Calculated properties

RbC₂O₂ (I4/mmm)
functional: r²SCAN
volumetric mass density: 2.64 g/cm^3
cohesive energy per atom: 5.40 eV/atom

lithium hydroxide (LiOH) (I4̄2d)
functional: r²SCAN
volumetric mass density: 1.79 g/cm^3
cohesive energy per atom: 3.82 eV/atom
experimental value: LiOH (P4/nmm): cohesive energy 1111.1 kJ/mol (298.15 K, atomisation enthalpy at 298 K); LiOH (tetragonal, P4/nmm): density 1.46 g/cm³ (298 K)

Li₉Y (R3̄m)
functional: r²SCAN
volumetric mass density: 1.07 g/cm^3
cohesive energy per atom: 1.79 eV/atom

Cs₂HBr₃Cl₂ (C2/m)
functional: r²SCAN
volumetric mass density: 3.39 g/cm^3
E_hull (compound itself excluded from the hull): 40 meV per atom
cohesive energy per atom: 2.52 eV/atom

strontium nitride hydride (Sr₂NH) (R3̄m)
functional: r²SCAN
volumetric mass density: 4.00 g/cm^3
E_hull (compound itself excluded from the hull): -35 meV per atom

ordered Cd₀.₇₅Zn₀.₂₅Te (C2)
functional: r2SCAN+rVV10
volumetric mass density: 5.77 g/cm^3
E_hull (compound itself excluded from the hull): 3 meV per atom
cohesive energy per atom: 2.48 eV/atom

BaTaNbO₆ (P4mm)
functional: r²SCAN
volumetric mass density: 6.51 g/cm^3
E_hull (compound itself excluded from the hull): 55 meV per atom
cohesive energy per atom: 6.87 eV/atom

YSc₃Ge₄ (Pmm2)
functional: r²SCAN
volumetric mass density: 5.33 g/cm^3
E_hull (compound itself excluded from the hull): 24 meV per atom
cohesive energy per atom: 4.86 eV/atom
DOS at the Fermi level: 0.47 per eV per atom

KSnP (R3̄m)
functional: r2SCAN+rVV10
volumetric mass density: 3.61 g/cm^3
cohesive energy per atom: 3.10 eV/atom

Zn2P3Cl (C2/c)
functional: r2SCAN+rVV10
volumetric mass density: 3.77 g/cm^3
E_hull (compound itself excluded from the hull): 31 meV per atom
cohesive energy per atom: 3.11 eV/atom

Y₈C₃I₉ (C2/m)
functional: r2SCAN+rVV10
volumetric mass density: 5.46 g/cm^3
E_hull (compound itself excluded from the hull): 1 meV per atom
cohesive energy per atom: 4.83 eV/atom
DOS at the Fermi level: 0.28 per eV per atom

AgGe₂SbTe₄ (R3̄m)
functional: r2SCAN+rVV10
volumetric mass density: 6.76 g/cm^3
E_hull (compound itself excluded from the hull): 42 meV per atom
cohesive energy per atom: 3.06 eV/atom

trinickel silicide (Ni₃Si) (Pm3̄m)
functional: GGA-PBE
volumetric mass density: 7.87 g/cm^3
E_hull (compound itself excluded from the hull): -20 meV per atom
cohesive energy per atom: 5.16 eV/atom
DOS at the Fermi level: 0.51 per eV per atom
experimental value: density 7.91 g/cm³ (X-ray)

B4 magnesium sulfide
functional: r²SCAN
volumetric mass density: 2.06 g/cm^3
E_hull (compound itself excluded from the hull): 23 meV per atom
cohesive energy per atom: 3.99 eV/atom
experimental value: MgS (Fm-3m): cohesive energy 185 kcal/mol (six-coordinate structure); MgS (cubic, Fm-3m): density 2.68 g/cm³ (theoretical density)

Hf₃NbTc₂Ge₃ (Amm2)
functional: GGA-PBEsol
volumetric mass density: 11.56 g/cm^3
DOS at the Fermi level: 0.85 per eV per atom

Rb₂Li₆Pd (Fm3̄m)
functional: r²SCAN
volumetric mass density: 1.83 g/cm^3
E_hull (compound itself excluded from the hull): 218 meV per atom
cohesive energy per atom: 1.58 eV/atom
DOS at the Fermi level: 0.61 per eV per atom